DFT results

Formula	System	Method	Density of states N(E) averaged over approximately E_F ± 0.2 eV [states/eV per atom]
TaS2 (tantalum sulfide)	two-dimensional structure, bilayer, parallel stacking, S above subsurface S	r²SCAN+rVV10	0.508